Task: estimate the r2SCAN+rVV10 result for an ultrathin sheet of monoclinic Br1 In1 S2 Sn1 (space group P2_1/m) (1 ML).
Answer: ionization potential 6.42 eV

Task: estimate the r2SCAN+D3(BJ) result for tetragonal S2 V3 (space group I4/mmm).
Answer: near-Fermi-level density of states (DOS, window half-width ≈ 0.2 eV) 0.662 states/eV per atom

Q: What does MACE-MPA-0 (machine-learned potential) give for orthorhombic ordered Pb4SnSe0.5S2.5Te2 (space group Amm2)?
A: The heat of formation is -0.42 eV atom⁻¹.

Q: What does HSE06 hybrid DFT give for a Cl substitutional on Br (ClBr) (site 2 of 2) in monoclinic As1 Br2 Ca4 P1 (space group P2/m) (1 of 8 replaced)?
A: The calculated largest eigenvalue gap in the neighborhood of the Fermi level is 2.207 eV and the calculated energy gap between occupied and unoccupied states is 2.207 eV.